4H-silicon carbide (space group P63mc, hexagonal), -4.5% biaxial strain in the (0001) plane, other dimensions held by r²SCAN -> calculated direct band gap 3.595 eV; vs experiment: unstrained SiC (3C, F-43m): smallest direct gap = 5.8 eV (X5v-X1c critical point transition, assigned with band calculation, reflectivity)
SiO2 (space group C2221), +3% uniaxial strain along [001] by HSE06@PBE -> calculated energy band gap 7.4 eV; vs experiment: unstrained SiO2 (amorphous, fused silica): band gap = 9.0 eV (298 K)
HfTaCN (space group P4/mmm, tetragonal) by MS2 -> E_f -1.2 eV atom⁻¹
KLiMn3O6 (space group C2, monoclinic) by GGA-PBEsol (remark: doubtful: the run may have ended in a false, metastable or unconverged electronic or spin state) -> magnetic moment 0.5 μ_B/atom
Zn4ZrSb2As2 (space group P4/mmm, tetragonal), +1.5% biaxial strain in the (001) plane by PET-OMAD-S (machine-learned potential) -> elastic strain energy 2.907 meV per atom, average of the two in-plane principal stresses (tension taken as positive) 1.398 GPa
Ga3As2N, two-dimensional crystal by GGA-PBEsol (remark: doubtful: the gap is so narrow that the bands may be inverted) -> hole conductivity effective mass (directional harmonic mean) 0.580 m₀
GeSi2O6 (space group C2, monoclinic), +2.4% uniaxial strain along [001], other dimensions held by GGA-PBEsol (remark: doubtful) -> shortest center-to-vertex distance in the Ge coordination polyhedron 1.741 Å, longest Ge–neighbour distance in the first coordination sphere 1.745 Å
InGaAl2O6 (space group R3) by LDA (remark: doubtful) -> hole conductivity effective mass (directional harmonic mean) 1.993 m₀
CSi3 (space group R3m, rhombohedral), -1.2% biaxial strain in the (0001) plane by GGA-PBEsol -> volume per atom 14 A^3/atom
Ca2HfZrO6 (space group P4/mmm) by GGA-PBEsol -> crystallographic density D_x 5.445 g/cm³, mean NN distance 2.204 Å, a 4.081 Å, unit-cell parameter c 8.165 Å, average nearest-neighbor distance at the 12-coordinate Ca site 2.886 Å
GeBiSbTe4, two-dimensional crystal by LDA (remark: without LO-TO splitting) -> highest phonon wavenumber at q = 0 (without LO–TO splitting) 188 cm⁻¹
AgNaCl2 (space group R-3m, rhombohedral) by PET-OMat-S (machine-learned potential) -> elastic constant C44 7.26 GPa
Cu4ICl3 (space group P-43m, cubic) by r²SCAN -> a 5.530 Å, crystallographic density D_x 4.787 g/cm³, mean NN distance 2.371 Å
Fe3RhN (space group Pm-3m) by r²SCAN -> volume per atom 11 A^3/atom
CsCl-type MnNi by CHGNet 0.3.0 (machine-learned potential) -> incompressibility 143 GPa
Zn7HgSe6Te2 (space group Amm2, orthorhombic) by HSE06@PBE -> calculated energy band gap 1.6 eV
CaTl2Si2 (space group P4mm), -1% biaxial strain in the (110) plane by r2SCAN+D3(BJ) (remark: doubtful) -> N(E) within ~0.2 eV of E_F 0.215 states/eV per atom
magnesium silicon phosphide (MgSiP2) (space group Pna21, orthorhombic) by LDA -> hole conductivity effective mass (directional harmonic mean) 0.436 m₀
scandium chloride (ScCl3) (space group R-3, rhombohedral), +3% biaxial strain in the (0001) plane by PBE+D3(BJ) (remark: without LO-TO splitting) -> highest phonon wavenumber at q = 0 (without LO–TO splitting) 333 cm⁻¹
LiNbO3-type manganese titanate, -2.25% biaxial strain in the (0001) plane by LDA -> magnetic moment 0.0 μ_B/atom
CdMnSb2 (space group P4/nmm, tetragonal) by GGA-PBEsol -> magnetic moment 0.0 μ_B/atom
Al4Se3S (space group P3m1, trigonal) by LDA -> CBM effective mass 0.47 m₀
PbSi4C3Ge2 (space group P3m1, trigonal) by rVV10 -> volume per atom 16 A^3/atom
Cd2MgS2Se (space group Imm2, orthorhombic) by GGA-PBEsol -> CBM effective mass 0.15 m₀
LiAgFeTe2 (space group C2/m, monoclinic), at 3 GPa by GGA-PBEsol (remark: not the ground state) -> volume per atom 23 A^3/atom
Li4AuInGe2 (space group R-3m, rhombohedral), on the lattice of Li4AuInSn2 by GGA-PBE -> N(E) within ~0.2 eV of E_F 0.354 states/eV per atom
CuAsCl4 (space group C2/m, monoclinic) by r2SCAN+D3(BJ)-ATM (remark: doubtful) -> CBM effective mass 0.75 m₀
CuSb4AlTe8 (space group C2/m, monoclinic), -1% uniaxial strain along [010] by rev-vdW-DF2 -> longest Sb–neighbour distance in the first coordination sphere 3.319 Å, mean strain normal to the load axis 0.317 %
AgSbO2 (space group P4mm, tetragonal) by SevenNet-l3i5+D3(BJ) (machine-learned potential) -> volume per atom 14 A^3/atom
stannite copper cadmium tin selenide (space group I-42m, tetragonal), -2.4% biaxial strain in the (001) plane by r²SCAN -> lowest optical phonon frequency at Γ (imaginary shown as negative) 46.77 cm⁻¹
LiC (space group Immm) by PBEsol+D3(BJ) -> hole conductivity effective mass (directional harmonic mean) 1.596 m₀
germanium antimonide (GeSb) (space group Fm-3m, cubic), +2% biaxial strain in the (001) plane by RPBE+SOC (remark: doubtful: it includes the strain energy of another functional's geometry) -> elastic strain energy 0.730 meV per atom